DFT results

Q: What does LAK on r2SCAN geometries give for the P-4m2 phase of Si3Ge with arsenic substituted for 6.25% of its germanium atoms (7.5×10²⁰ dopants per cm³) (ordered alloy, periodically repeated neutral dopants, lattice constants fixed at the undoped r2SCAN values, no SOC) (remark: not checked against measurements)?
A: The band velocity relative to the undoped band's (corrected for the array's band folding, at the Fermi surface) is 0.99, the spectral weight kept by the unfolded band (at the Fermi surface) is 93 %, the share of the band on As (at the Fermi surface) is 4.6 % and the share of the band on the replaced atom before doping (at the Fermi surface) is 1.6 %.

Task: estimate the HSE06 on r2SCAN geometries result for InAs (space group F-43m) doped with Te to 1.1×10²¹ cm⁻³ (6.25% substitution of As) (without spin-orbit coupling, r2SCAN+rVV10 cell size and shape kept as before doping, periodically spaced neutral dopants) (remark: not checked against measurements).
Answer: band velocity relative to the undoped band's (corrected for the array's band folding, at the Fermi surface) 1, spectral weight kept by the unfolded band (at the Fermi surface) 98 %, share of the band on Te (at the Fermi surface) 2.8 % and share of the band on the replaced atom before doping (at the Fermi surface) 3.0 %

Task: estimate the LAK on r2SCAN geometries result for heavily doped SiGe (F-43m) with 1.56% substitution of Ge by Ga ([Ga] = 3.7×10²⁰ cm⁻³) (ordered alloy, periodically repeated neutral dopants, lattice constants fixed at the undoped r2SCAN values, no SOC) (remark: not checked against measurements).
Answer: band velocity relative to the undoped band's (corrected for the array's band folding, at the Fermi surface) 0.98, spectral weight kept by the unfolded band (at the Fermi surface) 94 %, share of the band on Ga (at the Fermi surface) 2.9 % and share of the band on the replaced atom before doping (at the Fermi surface) 0.9 %

Q: What does TASK on r2SCAN geometries give for 7.6×10²⁰ cm⁻³ Te-doped SiC (polytype 3C, F-43m, Si-site dopant fraction 1.56%) (periodic dopants in the neutral charge state, lattice vectors of the r2SCAN-relaxed undoped host, spin-orbit effects omitted) (remark: not checked against measurements)?
A: The band velocity relative to the undoped band's (corrected for the array's band folding, at the Fermi surface) is 0.98, the spectral weight kept by the unfolded band (at the Fermi surface) is 90 %, the share of the band on Te (at the Fermi surface) is 12 % and the share of the band on the replaced atom before doping (at the Fermi surface) is 1.1 %.

Q: What does r2SCAN meta-GGA give for Be-doped GaN (P63mc, 1.39% of Ga sites substituted, 6.1×10²⁰ cm⁻³) (periodic dopants in the neutral charge state, lattice vectors of the r2SCAN-relaxed undoped host, spin-orbit effects omitted) (remark: not checked against measurements)?
A: The band velocity relative to the undoped band's (corrected for the array's band folding, at the Fermi surface) is 0.98, the spectral weight kept by the unfolded band (at the Fermi surface) is 81 %, the share of the band on Be (at the Fermi surface) is 0.4 % and the share of the band on the replaced atom before doping (at the Fermi surface) is 0.3 %.

Q: What does LAK on r2SCAN geometries give for heavily doped GaAs (F-43m) with 3.7% substitution of Ga by Be ([Be] = 8.1×10²⁰ cm⁻³) (periodic dopants in the neutral charge state, lattice vectors of the r2SCAN-relaxed undoped host, spin-orbit effects omitted) (remark: not checked against measurements)?
A: The band velocity relative to the undoped band's (corrected for the array's band folding, at the Fermi surface) is 0.99, the spectral weight kept by the unfolded band (at the Fermi surface) is 99 %, the share of the band on Be (at the Fermi surface) is 0.9 % and the share of the band on the replaced atom before doping (at the Fermi surface) is 1.1 %.

Task: estimate the HSE06 on r2SCAN geometries result for Bi-doped Si3Ge (P-4m2, 1.5×10²¹ cm⁻³, 12.5% of Ge sites substituted) (ordered alloy, periodically repeated neutral dopants, lattice constants fixed at the undoped r2SCAN values, no SOC) (remark: not checked against measurements).
Answer: band velocity relative to the undoped band's (corrected for the array's band folding, at the Fermi surface) 1.06, spectral weight kept by the unfolded band (at the Fermi surface) 91 %, share of the band on Bi (at the Fermi surface) 10 % and share of the band on the replaced atom before doping (at the Fermi surface) 4.4 %

Task: estimate the TASK on r2SCAN geometries result for InGaZnO4 in the R3m structure with 11.1% Mg occupancy of the Zn positions (dopant density 1.4×10²¹ cm⁻³) (non-SOC calculation, crystal with distinct Ga and Zn layers, ordered array of charge-neutral dopants, undoped lattice constants from r2SCAN) (remark: not checked against measurements).
Answer: band velocity relative to the undoped band's (corrected for the array's band folding, conduction band, at the level that one electron per dopant would reach) 0.99, spectral weight kept by the unfolded band (conduction band, at the level that one electron per dopant would reach) 99 %, share of the band on Mg (conduction band, at the level that one electron per dopant would reach) 0.2 % and share of the band on the replaced atom before doping (conduction band, at the level that one electron per dopant would reach) 0.8 %

Q: What does LAK on r2SCAN geometries give for 4H-SiC (P63mc) doped with 3.8×10²⁰ cm⁻³ As (0.781% of the Si sublattice) (periodic supercell, dopant charge state q = 0, k site next to 4 C, undoped r2SCAN cell parameters, site point group 3m, SOC not included) (remark: not checked against measurements; another form is close in energy, and other methods may prefer it)?
A: The band velocity relative to the undoped band's (corrected for the array's band folding, at the Fermi surface) is 0.94, the spectral weight kept by the unfolded band (at the Fermi surface) is 80 %, the share of the band on As (at the Fermi surface) is 3.7 % and the share of the band on the replaced atom before doping (at the Fermi surface) is 0.5 %.

Q: What does LAK on r2SCAN geometries give for heavily doped SiGe (F-43m) with 3.12% substitution of Si by N ([N] = 7.3×10²⁰ cm⁻³) (ordered alloy, periodically repeated neutral dopants, lattice constants fixed at the undoped r2SCAN values, no SOC) (remark: not checked against measurements)?
A: The band velocity relative to the undoped band's (corrected for the array's band folding, conduction band, at the level that one electron per dopant would reach) is 0.88, the spectral weight kept by the unfolded band (conduction band, at the level that one electron per dopant would reach) is 67 %, the share of the band on N (conduction band, at the level that one electron per dopant would reach) is 4.6 % and the share of the band on the replaced atom before doping (conduction band, at the level that one electron per dopant would reach) is 1.5 %.

Task: estimate the r2SCAN meta-GGA result for heavily doped SiGe (F-43m) with 3.7% substitution of Si by Ga ([Ga] = 8.7×10²⁰ cm⁻³) (ordered alloy, periodically repeated neutral dopants, lattice constants fixed at the undoped r2SCAN values, no SOC) (remark: not checked against measurements).
Answer: band velocity relative to the undoped band's (corrected for the array's band folding, at the Fermi surface) 1, spectral weight kept by the unfolded band (at the Fermi surface) 91 %, share of the band on Ga (at the Fermi surface) 5.4 % and share of the band on the replaced atom before doping (at the Fermi surface) 1.5 %

Task: estimate the r2SCAN meta-GGA result for heavily doped GaAs (F-43m) with 1.56% substitution of Ga by Mg ([Mg] = 3.4×10²⁰ cm⁻³) (periodic dopants in the neutral charge state, lattice vectors of the r2SCAN-relaxed undoped host, spin-orbit effects omitted) (remark: not checked against measurements).
Answer: band velocity relative to the undoped band's (corrected for the array's band folding, at the Fermi surface) 0.96, spectral weight kept by the unfolded band (at the Fermi surface) 96 %, share of the band on Mg (at the Fermi surface) 0.4 % and share of the band on the replaced atom before doping (at the Fermi surface) 0.4 %

Task: estimate the LAK on r2SCAN geometries result for monoclinic β-Ga2O3 (C2/m) with 1.67% of the Ga atoms replaced by Sc (6.3×10²⁰ cm⁻³) (periodically repeated neutral dopants, site with 6 O neighbors, r2SCAN lattice constants of the pristine host, no SOC) (remark: not checked against measurements).
Answer: band velocity relative to the undoped band's (corrected for the array's band folding, conduction band, at the level that one electron per dopant would reach) 0.99, spectral weight kept by the unfolded band (conduction band, at the level that one electron per dopant would reach) 98 %, share of the band on Sc (conduction band, at the level that one electron per dopant would reach) 0.3 % and share of the band on the replaced atom before doping (conduction band, at the level that one electron per dopant would reach) 0.9 %

Task: estimate the r2SCAN meta-GGA result for Si-doped InGaZnO4 (R3m, 6.25% of Ga sites, 7.7×10²⁰ cm⁻³) (non-SOC calculation, crystal with distinct Ga and Zn layers, ordered array of charge-neutral dopants, undoped lattice constants from r2SCAN) (remark: not checked against measurements).
Answer: band velocity relative to the undoped band's (corrected for the array's band folding, at the Fermi surface) 1, spectral weight kept by the unfolded band (at the Fermi surface) 99 %, share of the band on Si (at the Fermi surface) 0.5 % and share of the band on the replaced atom before doping (at the Fermi surface) 1.0 %

Q: What does LAK on r2SCAN+rVV10 geometries give for 2H-MoS2 (P63/mmc) with Re on 12.5% of the Mo sites (2.3×10²¹ cm⁻³) (bulk layered crystal, periodic array of neutral dopants, at the undoped r2SCAN+rVV10 lattice, no spin-orbit coupling) (remark: not checked against measurements)?
A: The band velocity relative to the undoped band's (corrected for the array's band folding, at the Fermi surface) is 1.04, the spectral weight kept by the unfolded band (at the Fermi surface) is 89 %, the share of the band on Re (at the Fermi surface) is 14 % and the share of the band on the replaced atom before doping (at the Fermi surface) is 9.0 %.

Q: What does TASK on r2SCAN geometries give for ZnO (P63mc) with Ga on 6.25% of the Zn sites (2.6×10²¹ cm⁻³) (periodic array of neutral dopants, at the undoped r2SCAN lattice, no spin-orbit coupling) (remark: not checked against measurements)?
A: The band velocity relative to the undoped band's (corrected for the array's band folding, at the Fermi surface) is 1.01, the spectral weight kept by the unfolded band (at the Fermi surface) is 97 %, the share of the band on Ga (at the Fermi surface) is 5.9 % and the share of the band on the replaced atom before doping (at the Fermi surface) is 2.7 %.

Q: What does TASK on r2SCAN geometries give for ZnO (P63mc) at a doping level of 1.2×10²¹ cm⁻³ (2.78% substitution of Zn by Nb) (periodic array of neutral dopants, at the undoped r2SCAN lattice, site symmetry m, no spin-orbit coupling) (remark: not checked against measurements; another form is close in energy, and other methods may prefer it; the mass is rough, as the band is strongly mixed)?
A: The band velocity relative to the undoped band's (corrected for the array's band folding, at the Fermi surface) is 0.94.

Q: What does TASK on r2SCAN geometries give for SnO2:Pb (P42/mnm, 4.17% of the Sn sublattice, [Pb] = 1.1×10²¹ cm⁻³) (periodic dopants in the neutral charge state, lattice vectors of the r2SCAN-relaxed undoped host, spin-orbit effects omitted) (remark: not checked against measurements)?
A: The band velocity relative to the undoped band's (corrected for the array's band folding, conduction band, at the level that one electron per dopant would reach) is 0.90, the spectral weight kept by the unfolded band (conduction band, at the level that one electron per dopant would reach) is 59 %, the share of the band on Pb (conduction band, at the level that one electron per dopant would reach) is 26 % and the share of the band on the replaced atom before doping (conduction band, at the level that one electron per dopant would reach) is 2.3 %.

Task: estimate the r2SCAN meta-GGA result for ZnO (P63mc) at a doping level of 1.2×10²¹ cm⁻³ (2.78% substitution of Zn by Ga) (periodic dopants in the neutral charge state, lattice vectors of the r2SCAN-relaxed undoped host, spin-orbit effects omitted) (remark: not checked against measurements).
Answer: band velocity relative to the undoped band's (corrected for the array's band folding, at the Fermi surface) 1, spectral weight kept by the unfolded band (at the Fermi surface) 98 %, share of the band on Ga (at the Fermi surface) 2.1 % and share of the band on the replaced atom before doping (at the Fermi surface) 1.2 %

Task: estimate the TASK on r2SCAN geometries result for the P-4m2 phase of Si3Ge with nitrogen substituted for 2.08% of its silicon atoms (7.5×10²⁰ dopants per cm³) (ordered alloy, periodic array of neutral dopants, site beside 4 Si, at the undoped r2SCAN lattice, site symmetry m, no spin-orbit coupling) (remark: not checked against measurements).
Answer: band velocity relative to the undoped band's (corrected for the array's band folding, conduction band, at the level that one electron per dopant would reach) 0.73, spectral weight kept by the unfolded band (conduction band, at the level that one electron per dopant would reach) 62 %, share of the band on N (conduction band, at the level that one electron per dopant would reach) 3.3 % and share of the band on the replaced atom before doping (conduction band, at the level that one electron per dopant would reach) 1.6 %

Task: estimate the HSE06 on r2SCAN geometries result for heavily doped InP (F-43m) with 3.12% substitution of P by Bi ([Bi] = 6.1×10²⁰ cm⁻³) (without spin-orbit coupling, r2SCAN+rVV10 cell size and shape kept as before doping, periodically spaced neutral dopants) (remark: not checked against measurements).
Answer: band velocity relative to the undoped band's (corrected for the array's band folding, conduction band, at the level that one electron per dopant would reach) 1.01, spectral weight kept by the unfolded band (conduction band, at the level that one electron per dopant would reach) 97 %, share of the band on Bi (conduction band, at the level that one electron per dopant would reach) 0.8 % and share of the band on the replaced atom before doping (conduction band, at the level that one electron per dopant would reach) 1.3 %

Task: estimate the r2SCAN meta-GGA result for 4H-SiC (P63mc) doped with 7.6×10²⁰ cm⁻³ N (1.56% of the C sublattice) (periodic supercell, dopant charge state q = 0, k site next to 4 Si, undoped r2SCAN cell parameters, site point group 3m, SOC not included) (remark: not checked against measurements; another form is close in energy, and other methods may prefer it).
Answer: band velocity relative to the undoped band's (corrected for the array's band folding, at the Fermi surface) 1, spectral weight kept by the unfolded band (at the Fermi surface) 96 %, share of the band on N (at the Fermi surface) 3.7 % and share of the band on the replaced atom before doping (at the Fermi surface) 0.7 %

Task: estimate the LAK on r2SCAN geometries result for SnO2 (P42/mnm) doped on the Sn site at an atomic ratio Sb/(Sb + Sn) = 2.08% (5.7×10²⁰ cm⁻³) (periodic dopants in the neutral charge state, lattice vectors of the r2SCAN-relaxed undoped host, spin-orbit effects omitted) (remark: not checked against measurements).
Answer: band velocity relative to the undoped band's (corrected for the array's band folding, at the Fermi surface) 1, spectral weight kept by the unfolded band (at the Fermi surface) 95 %, share of the band on Sb (at the Fermi surface) 4.5 % and share of the band on the replaced atom before doping (at the Fermi surface) 1.2 %

Q: What does LAK on r2SCAN geometries give for Ge-doped GaN (P63mc, 1.39% of Ga sites substituted, 6.1×10²⁰ cm⁻³) (periodic dopants in the neutral charge state, lattice vectors of the r2SCAN-relaxed undoped host, spin-orbit effects omitted) (remark: not checked against measurements)?
A: The band velocity relative to the undoped band's (corrected for the array's band folding, at the Fermi surface) is 1, the spectral weight kept by the unfolded band (at the Fermi surface) is 98 %, the share of the band on Ge (at the Fermi surface) is 1.5 % and the share of the band on the replaced atom before doping (at the Fermi surface) is 0.5 %.

Task: estimate the TASK on r2SCAN geometries result for InGaZnO4 (R3m) with Si on 6.25% of the Zn sites (7.7×10²⁰ cm⁻³) (crystal with Ga and Zn in separate layers, periodic array of neutral dopants, at the undoped r2SCAN lattice, site symmetry m, no spin-orbit coupling) (remark: not checked against measurements).
Answer: band velocity relative to the undoped band's (corrected for the array's band folding, at the Fermi surface) 1, spectral weight kept by the unfolded band (at the Fermi surface) 98 %, share of the band on Si (at the Fermi surface) 0.2 % and share of the band on the replaced atom before doping (at the Fermi surface) 0.5 %

Task: estimate the HSE06 on r2SCAN geometries result for Si:Bi (Fd-3m, 3.12 at.% substitutional, N_Bi = 1.5×10²¹ cm⁻³) (periodic dopants in the neutral charge state, lattice vectors of the r2SCAN-relaxed undoped host, spin-orbit effects omitted) (remark: not checked against measurements).
Answer: band velocity relative to the undoped band's (corrected for the array's band folding, at the Fermi surface) 1.03, spectral weight kept by the unfolded band (at the Fermi surface) 90 %, share of the band on Bi (at the Fermi surface) 9.0 % and share of the band on the replaced atom before doping (at the Fermi surface) 3.1 %

Q: What does LAK on r2SCAN geometries give for In2O3 (Ia-3) with La on 3.12% of the In sites (9.5×10²⁰ cm⁻³) (periodic array of neutral dopants, site beside 6 O, at the undoped r2SCAN lattice, site symmetry 2, no spin-orbit coupling) (remark: not checked against measurements; another form is close in energy, and other methods may prefer it)?
A: The band velocity relative to the undoped band's (corrected for the array's band folding, conduction band, at the level that one electron per dopant would reach) is 0.98, the spectral weight kept by the unfolded band (conduction band, at the level that one electron per dopant would reach) is 96 %, the share of the band on La (conduction band, at the level that one electron per dopant would reach) is 0.4 % and the share of the band on the replaced atom before doping (conduction band, at the level that one electron per dopant would reach) is 1.7 %.

Task: estimate the TASK on r2SCAN geometries result for GaAs (space group F-43m) doped with C to 1.4×10²¹ cm⁻³ (6.25% substitution of As) (periodic dopants in the neutral charge state, lattice vectors of the r2SCAN-relaxed undoped host, spin-orbit effects omitted) (remark: not checked against measurements).
Answer: band velocity relative to the undoped band's (corrected for the array's band folding, at the Fermi surface) 0.96, spectral weight kept by the unfolded band (at the Fermi surface) 93 %, share of the band on C (at the Fermi surface) 2.4 % and share of the band on the replaced atom before doping (at the Fermi surface) 4.5 %

Q: What does TASK on r2SCAN geometries give for heavily doped InAs (F-43m) with 3.7% substitution of In by Cd ([Cd] = 6.6×10²⁰ cm⁻³) (without spin-orbit coupling, r2SCAN+rVV10 cell size and shape kept as before doping, periodically spaced neutral dopants) (remark: not checked against measurements)?
A: The band velocity relative to the undoped band's (corrected for the array's band folding, at the Fermi surface) is 0.98, the spectral weight kept by the unfolded band (at the Fermi surface) is 94 %, the share of the band on Cd (at the Fermi surface) is 3.1 % and the share of the band on the replaced atom before doping (at the Fermi surface) is 0.9 %.

Task: estimate the TASK on r2SCAN geometries result for 4H-SiC (P63mc) with Sn on 2.08% of the C sites (1.0×10²¹ cm⁻³) (periodic array of neutral dopants, site beside 4 Si (hexagonal), at the undoped r2SCAN lattice, site symmetry 3m, no spin-orbit coupling) (remark: not checked against measurements; another form is close in energy, and other methods may prefer it).
Answer: band velocity relative to the undoped band's (corrected for the array's band folding, conduction band, at the level that one electron per dopant would reach) 0.97, spectral weight kept by the unfolded band (conduction band, at the level that one electron per dopant would reach) 92 %, share of the band on Sn (conduction band, at the level that one electron per dopant would reach) 3.8 % and share of the band on the replaced atom before doping (conduction band, at the level that one electron per dopant would reach) 0.4 %

Task: estimate the LAK on r2SCAN geometries result for 4H-SiC (P63mc) with P on 1.56% of the C sites (7.6×10²⁰ cm⁻³) (periodic array of neutral dopants, site beside 4 Si (hexagonal), at the undoped r2SCAN lattice, site symmetry 3m, no spin-orbit coupling) (remark: not checked against measurements; another form is close in energy, and other methods may prefer it).
Answer: band velocity relative to the undoped band's (corrected for the array's band folding, at the Fermi surface) 1, spectral weight kept by the unfolded band (at the Fermi surface) 97 %, share of the band on P (at the Fermi surface) 2.4 % and share of the band on the replaced atom before doping (at the Fermi surface) 0.3 %

Task: estimate the LAK on r2SCAN geometries result for InGaZnO4 in the R3m structure with 11.1% Al occupancy of the Zn positions (dopant density 1.4×10²¹ cm⁻³) (non-SOC calculation, crystal with distinct Ga and Zn layers, ordered array of charge-neutral dopants, undoped lattice constants from r2SCAN) (remark: not checked against measurements).
Answer: band velocity relative to the undoped band's (corrected for the array's band folding, at the Fermi surface) 0.99, spectral weight kept by the unfolded band (at the Fermi surface) 99 %, share of the band on Al (at the Fermi surface) 0.4 % and share of the band on the replaced atom before doping (at the Fermi surface) 0.9 %